At the rev-vdW-DF2 level, Li incorporated on the Ge sublattice (LiGe) (next to 3 S) in orthorhombic Ge<sub>2</sub>SSe (Pmn2<sub>1</sub>, no. 31) (25% Li) shows a ⟨d⟩ from the doped site to its 3 NNs of 2.665 Å and a relative change in volume per atom of -8.777 %.
At the DFT (PBEsol) level, Cl incorporated on the B sublattice (ClB) in hexagonal MnB<sub>2</sub> (P6/mmm, no. 191) (1 in 16) shows a ⟨d⟩ from the doped site to its 3 NNs of 2.306 Å and a relative change in volume per atom of 10.96 %.